Computed values

Task: estimate the DFT-r2SCAN result for Bi at the coincidence-lattice interface between Cu(111) and Si-terminated 3C-SiC(111) (ground-state solute site, one solute per 0.72 nm² of interface, lattice-matched at 13:9 surface cells with a 13.9° twist, SiC strained by -1.4% and -1.4%) (remark: an idealized interface, with no sites tried inside the SiC).
Answer: closest Bi-Si separation at the solute atom 2.57 angstrom, closest Bi-Cu separation at the solute atom 2.65 angstrom, closest Bi-C separation at the solute atom 3.45 angstrom, Bi solute charge from Bader analysis -0.10 e, Hirshfeld magnetic moment on the Bi solute atom 0.00 μB and Voronoi volume of the Bi solute 14.6 Å³